- HCHO adsorbed on Si(111), with one H on each top Si atom, coverage 0.87 per nm², intact: RPBE-D3//r2SCAN+rVV10 (remark: not checked against measurements) adsorption energy (negative if bound) -0.15 eV
- zinc-blende BAs, Cl incorporated on the As sublattice: r2SCAN with HSE06 band edges transition level above valence band (+2/+1) 0.33 eV, transition level below conduction band (+2/+1) 1.49 eV
- Cu (Fm-3m), randomly placed interstitial O atoms, 12.0 per 100 lattice sites: GGA-PBEsol typical distance from O to the nearest O 2.70 Å, typical distance from O to the nearest Cu 1.89 Å, typical distance from Cu to the nearest Cu 2.45 Å
- hydroxylated bixbyite-phase In2O3(111) with 3.4 × 10¹⁴ bridging OH per cm², band of the bend of OH bonded to three In (the lower in wavenumber of 2 such; one mode per cell) at the reacting site after the step O-H* + MoO2Cl2 → O-MoO2Cl* + HCl, 1.8 nm² cell: GGA-PBEsol (remark: such values missed their lab check in r2SCAN+rVV10; noisy force constants; the product may have lower forms) harmonic wavenumber 545 cm-1
- gas-phase formation of MoH(O)F3 and SiF(CH3)3 from MoOF4 and SiH(CH3)3 via ligand exchange: transition-state theory with Eckart tunneling on r2SCAN-D4//ωB97X-D3(BJ) (remark: not checked against measurements; part of the path wasn't followed, so the barrier may be higher) log10 of the rate constant in cm³ molecule⁻¹ s⁻¹ (100 °C, high-pressure limit) -23.4, log10 of the rate constant in cm³ molecule⁻¹ s⁻¹ (200 °C, high-pressure limit) -21.6, log10 of the rate constant in cm³ molecule⁻¹ s⁻¹ (300 °C, high-pressure limit) -20.4, log10 of the rate constant in cm³ molecule⁻¹ s⁻¹ (400 °C, high-pressure limit) -19.5
- amorphous Si3N4 with 4.3 NH2 and 4.3 NH per nm², reaction C2H3O2* + H2O → AcOH + OH* at a full inhibitor layer of acetic acid (bound by AcOH + NH2* → C2H3O2* + NH3; 4.3 per nm²), 1.16 nm² cell: rev-vdW-DF2//r2SCAN+rVV10 (remark: r2SCAN+rVV10 missed its lab check on layers' densities and losses; its edge-sharing tetrahedra may be unusually reactive; one patch of a glass that a learned potential made; the slab has a lower form) reaction energy (from the separated reactants to the adsorbed products) -0.86 eV, reaction energy (from the separated reactants to the separated products) -0.08 eV, desorption energy of the gaseous product 0.78 eV
- amorphous oxide of In and Zn in the atomic ratio 1:5, O atom (bonded to 3 Zn; to 4 Zn without the defect; 2.60 Å from the defect) at interstitial H (charge +1; as a hydroxyl; nearest metals Zn at 2.3 Å, Zn at 2.4 Å, Zn at 2.4 Å, Zn at 2.5 Å and Zn at 2.9 Å): HSE06 on r2SCAN geometries (remark: such values missed their lab check; a learned potential made the glass; includes a lasting rearrangement of the glass) quadrupole coupling C_Q of ¹⁷O -2.53 MHz
- cubic Ir3Ta (Pm-3m, no. 221), shear displacement of 1/2[1-10] across the (111) slip plane, between atomic planes 2.25 Å apart: r2SCAN meta-GGA (remark: not checked against measurements) unstable stacking fault energy (relaxed only along the normal) 1854 mJ/m², fraction of the slip at the energy's maximum (relaxed only along the normal) 0.53, greatest restoring stress (relaxed only along the normal) 21.25 GPa, fault energy after the whole slip (relaxed only along the normal) 905 mJ/m²